DFT results

## Hg3Nb2O2F8 (P1)
r2SCAN+rVV10 results
E_form: -2.55 eV atom⁻¹

## ZrTiSb (I4/mmm)
r2SCAN+rVV10 results
E_form: -0.75 eV atom⁻¹